DFT results

Q: What does r2SCAN meta-GGA give for BaPd<sub>2</sub>In<sub>2</sub> (space group P4/nmm)?
A: The minimum palladium–indium bond distance d<sub>min</sub> is 2.72 Å and the minimum barium–palladium bond distance d<sub>min</sub> is 3.48 Å.

Task: estimate the r²SCAN+rVV10 result for Cu<sub>2</sub>MnSnTeSe<sub>3</sub> (space group Cm).
Answer: hole eff. mass (b direction) 0.61 m0, hole eff. mass (17° from ab-plane normal) 0.71 m0 and effective mass of holes at 17° to the a-axis 2.1 m0

Task: estimate the r2SCAN meta-GGA result for Ba<sub>2</sub>Ag<sub>2</sub>In (space group P4/mbm).
Answer: NN Ag–Ag separation 2.81 Å, minimum barium–silver bond distance d<sub>min</sub> 3.29 Å and minimum silver–indium bond distance d<sub>min</sub> 3.40 Å

Q: What does r²SCAN+rVV10 give for monoclinic Tl2CeCl6 (space group P21/c, #14)?
A: The E<sub>hull</sub> is 18 meV per atom, the cohesive energy is 3.73 eV atom⁻¹, the D<sub>calc</sub> is 4.73 g/cm3 and the SOC-corrected formation energy is -1.805 eV atom⁻¹.